Formula  Case  Theory  Remark  Lowest-energy charge state over the entire Si0.75Ge0.25 bandgap [e]
C on Si's site near the interface of pseudomorphic Si0.75Ge0.25 on Si(001)  at a depth of 3.4 Å in the Si from interface 1  TASK  one site in one model; shallow levels aren't counted  0.00
O vacancy with added 2 F near the interface of SiO2 on Si0.75Ge0.25(001) strained to Si  distance from interface 1 into the amorphous SiO2: 0.4 Å  DFT-HSE06  one site in one model; shallow levels aren't counted  0.00